DFT results

Formula; Method; Remark; Reaction energy (electronic) [eV]; Reaction free energy ΔG(T = 200 °C, pi = 1 bar for each gas) [eV]; Reaction free energy ΔG(T = 300 °C, pi = 1 bar for each gas) [eV]; Reaction free energy ΔG(T = 400 °C, pi = 1 bar for each gas) [eV]
the reaction Ru(CO)5(g) + 5 N2O(g) → Ru(s) + 5 CO2(g) + 5 N2(g); RPBE//rev-vdW-DF2; this method missed its lab check, putting depositions too far uphill; -14.10; -16.60; -17.08; -17.57
MoCl₄/HCHO process for Mo, MoCl₄(g) + 2 HCHO(g) → Mo(s) + 2 CO(g) + 4 HCl(g); r²SCAN+rVV10//rev-vdW-DF2; this method missed its lab check, putting depositions too far uphill; 1.75; -0.35; -0.72; -1.10